* InGa3S4Te2 [Cm]: DFT (LDA) (remark: doubtful) mh* (harmonic average over directions) 1.798 m0
* CdInPTe [R3m]: DFT-r2SCAN (remark: doubtful: the gap is so narrow that the bands may be inverted) mh* (harmonic average over directions) 0.109 m0
* Ga4AlSb5 [I-4m2]: TASK mh* (harmonic average over directions) 0.113 m0
* Sn2Sb2Te5 [P-3m1]: r²SCAN+rVV10 mh* (harmonic average over directions) 0.097 m0
* Ca2PBr [R-3m]: DFT (LDA) mh* (harmonic average over directions) 0.630 m0, Voigt–Reuss–Hill shear modulus 26.76 GPa, Hill Young's modulus EH 66.47 GPa, elastic stiffness coefficient c11 86.58 GPa, elastic stiffness coefficient c12 25.63 GPa
* Ti2N2O [Cmc21]: DFT-r2SCAN (remark: doubtful) mh* (harmonic average over directions) 2.052 m0
* ScIn3Te6 [R3]: r²SCAN+D3(BJ) (remark: doubtful: the gap is so narrow that the bands may be inverted) mh* (harmonic average over directions) 0.549 m0
* Ba2NI [R-3m]: SG4 mh* (harmonic average over directions) 1.319 m0, Voigt–Reuss–Hill shear modulus 17.57 GPa, Hill Young's modulus EH 45.86 GPa, elastic stiffness coefficient c11 59.14 GPa, elastic stiffness coefficient c12 27.91 GPa
* NaMgSb [F-43m]: DFT-r2SCAN mh* (harmonic average over directions) 0.288 m0
* Cd2Sn2AsP3 [C2]: DFT-r2SCAN mh* (harmonic average over directions) 0.120 m0
* Na4H4TeSSe2 [Cm]: r²SCAN+D3(BJ)-ATM+SOC mh* (harmonic average over directions) 0.760 m0
* InGa2BAs4 [Pmm2]: TASK mh* (harmonic average over directions) 0.145 m0
* Mg2SeI2 [P-3m1]: DFT (LDA) mh* (harmonic average over directions) 0.483 m0
* CdZn4O5 [C2/m]: DFT-r2SCAN (remark: doubtful) mh* (harmonic average over directions) 0.808 m0
* Cs2Li4AsSb [Pmm2]: DFT-PBEsol (remark: doubtful) mh* (harmonic average over directions) 0.364 m0
* CaMgS2O8 [R-3]: r²SCAN+D3(BJ) (remark: doubtful) mh* (harmonic average over directions) 3.337 m0
* Ba5AsP7 [Cm]: mTASK mh* (harmonic average over directions) 1.022 m0
* ZnCd2HgS3Se [Pm]: MS0 mh* (harmonic average over directions) 0.254 m0, alloy formation enthalpy from the Amm2 parent compounds Cd3HgS3Se and Zn3HgS3Se 16.96 meV per atom
* Na2PtS2 [Immm]: DFT-PBEsol mh* (harmonic average over directions) 1.087 m0
* CdZn3Se2Te2 [R3m]: SCAN+rVV10 mh* (harmonic average over directions) 0.232 m0
* LaMoN3 [Cmcm]: DFT-r2SCAN (remark: doubtful) mh* (harmonic average over directions) 1.308 m0
* Ba2Mg2SeS3 [Pmm2]: DFT-r2SCAN mh* (harmonic average over directions) 0.657 m0, Γ-point frequency of the computational cell's topmost phonon branch 334.1 cm-1, alloy formation enthalpy from the Pmmn parent compounds BaMgS2 and BaMgSe2 -11.19 meV per atom
* BaPtS6 [P-1]: DFT-PBEsol (remark: doubtful) mh* (harmonic average over directions) 0.945 m0
* CaMgSe2 [R3m]: WC mh* (harmonic average over directions) 0.381 m0